Formula	Symmetry	Theory	Result
Ag₂SnF₈	C2/m	r²SCAN	absolute local spin moment on Ag including SOC 0.54 μB
Bi₆FeP₂O₁₄F₂	C2/c	r2SCAN+U	absolute local spin moment on Fe including SOC 3.33 μB